Simulation summary

compound  case  functional  remark  ¹⁷O quadrupolar coupling constant C_Q [MHz]
amorphous InGaZnO4 (cooled at 270 K/ps)  O atom (bonded to 2 In and 2 Zn; 3.37 Å from the defect) at an O vacancy (charge +2; the missing O was bonded to 1 In, 1 Ga and 2 Zn; nearest metals Zn at 1.6 Å, In at 2.3 Å, Zn at 2.3 Å, Ga at 2.7 Å and In at 3.4 Å)  HSE06 on r2SCAN geometries  such values missed their lab check; a learned potential made the glass  1.87